DFT results

rhombohedral CaMgAg4In2 (space group R-3m)
functional: DFT-r2SCAN
elastic constant (C11): 119 GPa
elastic constant (C12): 52.1 GPa
elastic constant (C13): 45.9 GPa
elastic constant (C33): 67.7 GPa
elastic constant (C44): 14.0 GPa
elastic constant (C14): -16.3 GPa

rhombohedral CaLaBiTe (space group R3m)
functional: r2SCAN+rVV10
elastic constant (C11): 80.5 GPa
elastic constant (C12): 23.9 GPa
elastic constant (C13): 30.7 GPa
elastic constant (C33): 65.6 GPa
elastic constant (C44): 33.9 GPa
elastic constant (C14): 11.0 GPa